crystal & symmetry & case & theory & remark & result \\
\hline
HfTiO4 & Pmc21 & - & GGA-PBEsol & doubtful & lattice constant b 9.316 Å \\
selenium monosulfide (SeS) & C2 & - & PBE+D3(BJ) & doubtful & lattice constant b 4.159 Å; lattice constant c 7.207 Å \\
GeSi$_{2}$N$_{4}$ & Pm & Sb dopant on a Ge site (site 2 of 2), substituted fraction x = 1/4 & GGA-PBEsol & - & lattice constant b 2.980 Å; lattice constant c 8.055 Å; mean distance from the doped site to its 4 nearest neighbours 2.005 Å \\
ordered GaAs$_{0.8}$Sb$_{0.2}$ & Cm & Zn dopant on a Ga site (site 5 of 5), substituted fraction x = 1/15 & GGA-PBEsol & - & lattice constant b 4.062 Å; lattice constant c 16.76 Å; mean distance from the doped site to its 4 nearest neighbours 2.441 Å; change in volume per atom -0.911 % \\
TaNbO5 & P2/m & - & r²SCAN & - & lattice constant b 3.557 Å; lattice constant c 12.16 Å; β of the conventional cell 90.02 ° \\
Se2S & C2 & - & PBE+D3(BJ) & doubtful & lattice constant b 4.196 Å \\
Al$_{7}$PAs$_{6}$ & Cm & Cd dopant on an Al site (site 1 of 4), substituted fraction x = 1/14 & GGA-PBE & doubtful & lattice constant b 28.37 Å \\
InSb & Cmc21 & Ti substituting for In, under +3.6% of biaxial strain in the (11-20) plane, 25% Ti & GGA-PBE & - & lattice constant b 8.365 Å; lattice constant c 7.946 Å; mean distance from the doped site to its 4 nearest neighbours 2.809 Å; change in volume per atom -2.543 % \\